Simulation summary

r2SCAN meta-GGA predicts that cubic RaPo [Fm-3m] has a directional harmonic mean hole mass ⟨1/m_h*⟩⁻¹ of 0.345 m₀.
r2SCAN meta-GGA predicts that monoclinic Mg3HgO2S2 [C2] has a directional harmonic mean hole mass ⟨1/m_h*⟩⁻¹ of 3.333 m₀, a polycrystalline shear modulus in the Voigt-Reuss-Hill approximation of 25.55 GPa, an E_VRH of 69.36 GPa, an enthalpy of mixing ΔH_mix from the I-42d end members Hg2OS and Mg2OS of -23.21 meV atom⁻¹, a ν_VRH of 0.357 and a v_L (polycrystal) of 5.125 km/s.
GAM predicts that tetragonal Cs2NbSeCl5 [I4mm] (remark: doubtful) has a directional harmonic mean hole mass ⟨1/m_h*⟩⁻¹ of 1.906 m₀.
DFT (PBEsol) predicts that tetragonal Sr3PbBa2B2N6 [I4mm] (remark: doubtful) has a directional harmonic mean hole mass ⟨1/m_h*⟩⁻¹ of 0.656 m₀.